Simulation summary

compound  theory  remark  reaction energy relative to isolated adsorbed species, without coadsorbate interactions [eV]
the reaction MoH* → Mo* + H* on Mo(110)  RPBE//rev-vdW-DF2  this method puts whole depositions too far uphill  -0.16
RuCl2(CO)3* + Zn* -> RuCl(CO)3* + ZnCl* on Ru (0001)  rev-vdW-DF2  this method puts whole depositions too far uphill  -0.26